DFT results

HSE06 on r²SCAN geometries gives F-43m SiGe with [Be_Ge] = 1.5×10²¹ cm⁻³ (6.25% of Ge sites) (ordered alloy, neutral dopants in a periodic supercell, undoped r2SCAN lattice parameters, without SOC) (remark: this method missed its lab check) an optical effective mass of the holes of 0.387 m_e and a unscreened plasma energy of 3.23 eV.